HSE06 run on Ga dangling bond (backed by three N) with added SH near the interface of Al2O3 on Al0.25Ga0.75N(0001), 0.8 Å from the Al2O3/Ga-face Al0.25Ga0.75N(0001) interface (interface 1), on the Al0.25Ga0.75N side (remark: one site in one model; the passivant also bonds to other atoms; the passivant doesn't stay bonded at the defect; the defect moves or rebonds away from this site; its depth differs with its charge; this method missed its lab check) finished: one third of the trace of the 33S hyperfine tensor A, atom with the most spin, charge state +1 = 32.7 MHz
HSE06 run on O vacancy with added S near the amorphous HfO2/amorphous In2O3 interface, 2.4 Å from interface 1 on the amorphous In2O3 side (remark: one site in one model; the passivant doesn't stay bonded at the defect; this method missed its lab check) finished: one third of the trace of the 33S hyperfine tensor A, atom with the most spin, charge state +5 = 21.4 MHz